DFT results

splitting of CH3NH2* into co-products CH3* and NH2* on the (10-15) face of ruthenium
functional: harmonic transition-state theory on optB88-vdW//rev-vdW-DF2
remark: the same calculation in rev-vdW-DF2 missed its lab check on barriers
log10(k1/s⁻¹), forward step, T = 200 °C: -4.1
log10(k1/s⁻¹), forward step, T = 300 °C: -1.1
log10(k1/s⁻¹), forward step, T = 400 °C: 1.0
log10 of the backward rate constant in site⁻¹ s⁻¹ at 300 °C and unit coverages: -10.0
log10 of the reaction probability per incident gas molecule at 300 °C: -4.3

monoclinic P21/c HfO2 with 6.25% cation-site Al doping and 1.56% of O sites vacant for charge compensation, clamped to the polar phase's (111) plane at -2% biaxial strain, in its own lowest orientation, one quasi-random Hf30Al2O63 cell
functional: r²SCAN+rVV10
remark: not checked against measurements; the monoclinic phase is strongly distorted
mean static relative permittivity at constant strain: 20.1
static permittivity normal to the film at fixed strain, with its long axis at about 55° to the film's normal, its twofold axis at about 55° to the film's normal and the normal within its acute angle: 18.6
direction-averaged optical permittivity: 4.48
lowest principal static dielectric constant at constant strain: 14.4
intermediate principal static κ at fixed strain: 19.8
highest principal static k value at fixed strain: 26.2